DFT (PBE) gives tetragonal SrMgH4 in P4/mmm, no. 123 a volume of 12.6 Å³/atom.

DFT-LDA predicts that a 2D sheet of ordered PbS0.5Se0.5 (uniaxial Δa/a0 = +2%, with a the shortest lattice vector) has an energy relative to the unstrained cell of 2.316 meV/atom and a uniaxial stress, positive in tension of 0.803 N/m.

HSE06@PBE predicts that a 2D sheet of Sb2S3 (antimony sulfide) (uniaxial Δa/a0 = +2.4%, with a the shortest lattice vector) has an electron affinity of 5.03 eV.

SevenNet-l3i5 (machine-learned potential) gives SnSi3O8 in P3m1 a lowest optical phonon at the zone centre (negative if imaginary) of -190.2 cm⁻¹.

rev-vdW-DF2 predicts that trigonal Zn2PbTe3 in P3m1, no. 156 has a density of 5.878 g/cm³, a mean distance to the nearest neighbour of 2.737 Å, a lattice constant a of 4.388 Å, a lattice constant c of 12.21 Å and a mean distance from the Pb site to its 4 nearest neighbours of 3.147 Å.

DFT (PBEsol) predicts that Pr2ZnTiO6 in Fm-3m has a volume of 11.6 Å³/atom.

PET-OMat-S (machine-learned potential) predicts that tetragonal TaRuCoAl in P4mm, no. 99 (remark: without LO-TO splitting) has a highest zone-center phonon frequency of 358 cm-1.

HSE06@PBE predicts that trigonal GaAl5As6 in P3m1, no. 156 has a calculated smallest direct gap of 1.904 eV.

DFT (PBE) gives C14 Laves phase NbFe2 in P63/mmc a density of states within about 0.4 eV of the Fermi level of 1.365 states/eV per atom, a spin polarisation near the Fermi level of -5.49 % and a largest spin moment on one atom of 1.397 μB.

SevenNet-0+D3(BJ) (machine-learned potential) predicts that Pb3ZrTi2O9 in Pmm2 (-1% biaxial strain in the (001) plane) has a volume of 13.7 Å³/atom.

DFT (PBEsol) predicts that trigonal ordered Ge0.75Si0.25 in P3m1, no. 156 (sheared by +3.6% between the [1-100] and [0001] axes) has an energy relative to the unstrained cell of 3.495 meV/atom and a shear stress of 1.432 GPa.

DFT (PBE) gives Al6N5P in Cm a mean electron effective mass of 0.26 m_e.